Computed values

formula, symmetry, system, theory, remark, result
a-In–Ga–Zn–O with cation ratio In:Ga:Zn = 2:1:1, -, "Zn atom (bonded to 4 O; to 5 O without the defect; 2.46 Å from the defect) at interstitial H (charge +1; as a hydroxyl; nearest metals Zn at 2.5 Å, In at 2.5 Å, Ga at 2.7 Å, In at 2.7 Å and In at 2.9 Å)", r2SCAN meta-GGA, such values missed their lab check; a learned potential made the glass; includes a lasting rearrangement of the glass, quadrupole coupling C_Q of ⁶⁷Zn -11.4 MHz; field-gradient asymmetry η 0.65
N2H4* on hfac-precovered Ru(0001) (1.3 hfac/nm²), -, "1.59 nm² cell, hfac: hexafluoroacetylacetonate", optB88-vdW//rev-vdW-DF2, the same calculation in rev-vdW-DF2 missed its lab check on clean surfaces; the clean surface's cell may differ in width, change in adsorption energy from the clean surface (positive if weaker) -0.79 eV
"hydroxylated monoclinic HfO2(-111), with 2.3 terminal OH and 2.3 bridging OH per nm²", -, "adsorbed product of the step Cr(CO)6 → Cr(CO)5* + CO, coverage 0.76 per nm²", r2SCAN on r2SCAN+rVV10 geometries, the product may have lower forms, shift of the vacuum level by the adsorbate (relative to the adsorbate-free surface) 0.30 eV
WCl5 adsorbate on the clean (110) surface of tantalum, -, "coverage 0.81 per nm², reacted: split into WCl (on Ta) and 4 × Cl (on Ta), 4 W-Cl bonds opened", r2SCAN+rVV10, this method missed its lab check; other products may be lower, reactive adsorption energy from the gas (negative if exothermic) -10.18 eV
adsorbed Ti monomer on Pt(111) stretched biaxially by 1.5%, -, -, transition-state theory on RPBE with PBEsol's prefactor, not checked against measurements, rate per path of hopping in the easiest direction (25 °C) 1.6e+08 s⁻¹; rate per path of hopping in the easiest direction (100 °C) 1.2e+09 s⁻¹; rate per path of hopping in the easiest direction (250 °C) 1.2e+10 s⁻¹; rate per path of hopping in the easiest direction (400 °C) 4.5e+10 s⁻¹
Cu, Fm-3m, "Nb solute substituting for Cu at the 60° dislocation with Burgers vector 1/2⟨110⟩, b = 1/2⟨110⟩, ξ ∥ ⟨110⟩, (111) glide plane, defect repeated periodically every 7.6 Å along the line", r2SCAN on PBEsol geometries, this method missed its lab check, binding energy to the dislocation (positive if they attract) 0.31 eV
Nb2N, P-31m, "antimony substitutional on nitrogen (Sb_N), most stable of the symmetry-inequivalent sites", RPBE on r2SCAN geometries, not checked against measurements, solution energy (against bulk Sb and N2) 8.03 eV
pristine Ir(111), -, "band of the bend of SiH bonded to three Ir (the lower in wavenumber of 2 such; one mode per cell) at the reacting site after the step SiH3* → SiH2* + H* (earlier: SiH4 dissociates at its bond to H), in-plane cell area of 1.0 nm²", GGA-PBEsol, "such values missed their lab check in r2SCAN+rVV10; one H had left the Si atom beforehand, which the equation doesn't show; the product may have lower forms", harmonic wavenumber 529 cm-1
diamond-cubic Ge, Fd-3m, "N on Ge's site next to N on Ge's site, at the measured lattice, charge 0, D3d symmetry, local vibrational mode: the 3rd highest of 3", r2SCAN meta-GGA, a nearby empty level may soften the modes too much; the cell may be too small, "harmonic wavenumber 309 cm-1; harmonic wavenumber (64-site cell, one k-point) 311 cm-1; harmonic wavenumber (¹⁵N in place of ¹⁴N at both of the defect's N) 305 cm-1"
"hydroxylated monoclinic ZrO2(-111), with 4.5 bridging OH per nm²", -, "surface O atom (bonded to 3 Zr, and to Zr of the adsorbate; 0.8 Å below the adsorbate-free surface's top heavy atom) beside intact adsorbed ZrCp(NMe2)3, coverage 0.75 per nm²", HSE06 ΔSCF on r2SCAN+rVV10 geometries, "its lab check passed, but had no case like this; partly dissociated, with a bond stretched by over 18%; a bond of the surface opens", "core-level O 1s binding energy (from the vacuum level of the adsorbate-free surface, calibrated to one measured line) 534.40 eV; core-level O 1s binding-energy shift (relative to the substrate's own line) -0.24 eV"
diamond cubic Si, Fd-3m, "Au on Si's site next to Sn on Si's site, charge +1, spin 1, about C3v symmetry, nucleus: Si with 3 Si at 2.34 to 2.37 Å and 1 Sn at 2.54 Å, 4.24 Å from the atom with the most spin, mean of 3 alike", PBEsol on HSE06 geometries, the ground state is unsure, net spin on the atom (in its Voronoi cell) 0.024 electrons
perovskite SrZrO3 with 1 W for Zr and 1 Sr vacancy in 8 formula units, -, "lowest arrangement found, stress-free, space group P1, pseudocubic axes a ≤ b ≤ c", r2SCAN+rVV10, "not checked against measurements; the cell is polar, so this may be a frozen ferroelectric's response; includes local shifts around the defects", ionic polarization from formal charges 6.9 μC/cm²
BP, F-43m, "under (111)[1-10] shear, all other stress components relaxed", r2SCAN meta-GGA, -, strain energy (at 1.4% shear strain) 1.1 meV/atom; strain energy (at 3.5% shear strain) 7.1 meV/atom; strain energy (at 7% shear strain) 28.1 meV/atom; strain energy (at 10.5% shear strain) 62.6 meV/atom; strain energy (at 14% shear strain) 109.5 meV/atom; strain energy (at 17.5% shear strain) 166.6 meV/atom
reconstructed amorphous SiO2 with free OH after addition of HF at 5.5 per nm², -, "recoil ejection of SiF2(OH) from the surface, COM kick to SiF2(OH) along the outward normal, 1 Si-O bond to slab, group's Si at depth 1.40 Å from topmost atom, A_cell = 1.45 nm², T = 0 K", r2SCAN meta-GGA, a learned potential made the glass, length of its Si-O bond to the surface (before the kick) 1.61 Å; Si-O bond length within the group (before the kick) 1.60 Å; mean Si-F bond length within the group (before the kick) 1.58 Å; O-H bond length within the group (before the kick) 1.03 Å; total Bader charge of the group (before the kick) 0.78 e; Bader charge of the kicked Si (before the kick) 3.25 e
amorphous In-Ga-Zn oxide (In:Ga:Zn = 1:4:1), -, "O atom (bonded to 1 In and 2 Ga; 3.61 Å from the defect) at an O vacancy holding one H (charge +1; as H on metal; the missing O was bonded to 1 In and 2 Ga; nearest metals Ga at 2.0 Å, In at 2.1 Å, Ga at 2.2 Å, Ga at 3.1 Å and In at 3.6 Å)", r2SCAN meta-GGA, "not checked against measurements; a learned potential made the glass; without the cell's charged background, about 0.2 eV higher per unit of positive charge; with the core hole its sign may differ", initial-state O 1s binding-energy shift (relative to its element's mean in the defect-free film) -0.31 eV; initial-state O 1s binding-energy shift (relative to the same atom without the defect) -0.26 eV
trivalent Si center back-bonded to two Si atoms and one O atom near the Si(001)/HfSiO4 interface, -, "0.7 Å into the Si from interface 1, the upper (001) face of Si against HfSiO4, total charge 0, reaction: Si• + HF → Si-F + H", LC-ωPBE, "one path at one site in one model; the released atom ends up bonded, not free; not checked against measurements", energy of the initial state relative to the neutral dangling bond alone and HF in the gas -0.16 eV; energy of the transition state relative to the neutral dangling bond alone and HF in the gas 1.22 eV; energy of the final state relative to the neutral dangling bond alone and HF in the gas -1.04 eV